| crystal | method | remark | transition-state energy relative to the adsorbed reactant [eV] | apparent activation barrier, referenced to the gas-phase reactant [eV] |
|---|---|---|---|---|
| bond-breaking step that turns adsorbed SiCl<sub>2</sub> into adsorbed SiCl plus chlorine adatom on Si/Ti-terminated Ti<sub>5</sub>Si<sub>3</sub>(0001) | rev-vdW-DF2 | this method missed its lab check; the program warned about an electronic state; the barrier may be too low, as DFT didn't follow the whole path; the saddle is mainly another motion than the bond's breaking | 0.64 | -2.96 |